{"formula": "adsorbate-free Ir (111) facet", "case": "surface Ir atom (bonded to 9 Ir, and to 2 C of the adsorbate; level with the adsorbate-free surface's top heavy atom; one of 3 alike) beside reacted Ru(EtCp)2 (split into C14H17Ru (on Ir) and H (on Ir)), at a coverage of 0.98/nm²", "xc": "r2SCAN ΔSCF on r2SCAN+rVV10 geometries", "remark": "its lab check passed, but had no case like this; other products may be lower", "core-level Ir 4f7/2 binding energy (from the Fermi level, calibrated to one measured line) [eV]": 60.64, "core-level Ir 4f7/2 binding-energy shift (relative to the substrate's own line) [eV]": -0.17, "initial-state part of the Ir 4f7/2 shift (relative to the substrate's own line) [eV]": -0.30, "final-state (screening) part of the Ir 4f7/2 shift (relative to the substrate's own line) [eV]": 0.13}